Calculated properties

| Formula | Space group | System | Functional | Remark | Result |
|---|---|---|---|---|---|
| orthorhombic Au5 Ba2 Pt5 | #47 | Cu replacing Au (6-fold site), 1 in every 10 substituted | HSE06 hybrid DFT | - | electronic density of states near the Fermi level (within about 0.4 eV) 0.302 states/eV per atom |
| Hf4CN | I41md | (110) surface, 5.3 Å film | DFT (PBEsol) | - | electron work function 3.48 eV |
| tetragonal At2 Cl2 Cs2 Sn1 | #139 | F replacing Cl, 1 in every 10 substituted | HSE06 hybrid DFT | - | substitutional energy -1.38 eV |
| (110) tetragonal Ga2 Mn1 Pd1 surface | #123 | thickness t = 7.9 Å | DFT-LDA | - | magnetic moment per atom 0.67 μ_B/atom |
| (100) monoclinic Ca1 F6 Mn1 surface | #12 | thickness t = 11.7 Å | r2SCAN+rVV10 | - | VBM depth below vacuum 8.88 eV |
| Zr5C2N3 | I4/mmm | - | HSE06 hybrid DFT | - | calculated electronic band gap 0.00 eV |
| orthorhombic Ni1 O1 Zr3 | #63 | Si replacing Ni, 1 in every 6 substituted | r2SCAN+rVV10 | - | electronic density of states near the Fermi level (within about 0.4 eV) 0.669 states/eV per atom |
| (110) tetragonal Pt8 V1 surface | #139 | thickness t = 11.7 Å | HSEsol | - | electron work function 5.53 eV |
| (110) tetragonal Ag5 Ga4 surface | #139 | thickness t = 21.0 Å | r2SCAN meta-GGA | doubtful: the cells may differ in a second way, such as a distortion that only some of them made, so their differences needn't come from the stated change | electron work function 4.34 eV |
| trigonal Ba3 O9 Sr1 Ta2 | #164 | Ni replacing Ta, 1 in every 4 substituted | DFT (PBEsol) | - | cell spin magnetic moment 1 μ_B; highest spin magnetic moment among all atomic sites 0.167 μ_B |
| rhombohedral lithium niobite (LiNbO2) | #160 | (11-20) facet, thickness t = 10.1 Å | DFT-LDA | - | VBM depth below vacuum 3.34 eV |
| (100) tetragonal Au3 Pd4 Sc1 surface | #139 | thickness t = 10.2 Å | r2SCAN meta-GGA | - | electron work function 4.75 eV |